At the r2SCAN+rVV10 level, aniline adsorbed on amorphous SiO2 with 4.1 OH per nm² (intact molecule, surface coverage 0.69 nm^-2) (remark: one small patch, and a learned potential made the glass; the surface is metastable, as it has a lower form) shows an E_def(surface) of 0.20 eV, a ΔE_def of the adsorbate of 0.02 eV, an interaction energy of the deformed adsorbate and surface of -1.35 eV and an E_ads,nl (nonlocal dispersion part of the adsorption energy) of -0.47 eV.